## CuAgTi₄ (P4/mmm)
EAM (force field) results
volume: 16.8 Å³ per atom

## TiNbPb₂O₆ (Pmm2)
r²SCAN results
volume: 12.9 Å³ per atom